| Formula | Symmetry | Theory | Result |
|---|---|---|---|
| Ba3As4O | P21/c | r²SCAN+rVV10 | ⟨V_Bader⟩(Ba) 27.5 Å3; ⟨V_Bader⟩(As) 31.6 Å3; ⟨V_Bader⟩(O) 17.3 Å3 |
| tetragonal ordered LaMg0.5Zn1.5Ge2 | P-4m2 | DFT (r2SCAN) | ⟨V_Bader⟩(La) 23.5 Å3; ⟨V_Bader⟩(Mg) 6.6 Å3; ⟨V_Bader⟩(Zn) 16.1 Å3; ⟨V_Bader⟩(Ge) 25.9 Å3 |
| Ca2PtGa | R3m | r²SCAN+rVV10 | ⟨V_Bader⟩(Ca) 24.0 Å3; ⟨V_Bader⟩(Pt) 40.5 Å3; ⟨V_Bader⟩(Ga) 25.4 Å3 |
| HfAg9 | C2/m | DFT (r2SCAN) | ⟨V_Bader⟩(Hf) 14.5 Å3; ⟨V_Bader⟩(Ag) 17.9 Å3 |
| Ti4CuC2S | P-6m2 | DFT (r2SCAN) | ⟨V_Bader⟩(Ti) 9.2 Å3; ⟨V_Bader⟩(Cu) 20.1 Å3; ⟨V_Bader⟩(C) 13.3 Å3; ⟨V_Bader⟩(S) 18.2 Å3 |
| Ag2ZrTeO6 | R-3 | DFT (r2SCAN) | ⟨V_Bader⟩(Ag) 16.6 Å3; ⟨V_Bader⟩(Zr) 10.0 Å3; ⟨V_Bader⟩(Te) 8.2 Å3; ⟨V_Bader⟩(O) 11.9 Å3 |
| triclinic C22H18CdN8O8 | P-1 | r²SCAN+rVV10 | ⟨V_Bader⟩(Cd) 15.3 Å3; ⟨V_Bader⟩(C) 9.5 Å3; ⟨V_Bader⟩(O) 15.9 Å3; ⟨V_Bader⟩(N) 11.7 Å3; ⟨V_Bader⟩(H) 5.2 Å3 |
| tetragonal YAu2Zn4 | P42/mnm | DFT (r2SCAN) | ⟨V_Bader⟩(Y) 15.9 Å3; ⟨V_Bader⟩(Au) 25.3 Å3; ⟨V_Bader⟩(Zn) 14.2 Å3 |
| rhombohedral Cu2Cr3GeS8 | R-3m | DFT (r2SCAN) | ⟨V_Bader⟩(Cu) 13.5 Å3; ⟨V_Bader⟩(Cr) 9.5 Å3; ⟨V_Bader⟩(Ge) 11.1 Å3; ⟨V_Bader⟩(S) 21.9 Å3 |
| triclinic NaMg2(SO3)2(OH)·H2O | P-1 | r²SCAN+rVV10 | ⟨V_Bader⟩(Na) 9.0 Å3; ⟨V_Bader⟩(Mg) 4.7 Å3; ⟨V_Bader⟩(H) 1.8 Å3; ⟨V_Bader⟩(S) 13.8 Å3; ⟨V_Bader⟩(O) 15.2 Å3 |
| orthorhombic Nb2Ru2Zn | Cmcm | DFT (r2SCAN) | ⟨V_Bader⟩(Nb) 13.8 Å3; ⟨V_Bader⟩(Ru) 18.0 Å3; ⟨V_Bader⟩(Zn) 12.7 Å3 |
| Y3PSe2 | Immm | DFT (r2SCAN) | ⟨V_Bader⟩(Y) 15.7 Å3; ⟨V_Bader⟩(P) 31.2 Å3; ⟨V_Bader⟩(Se) 31.6 Å3 |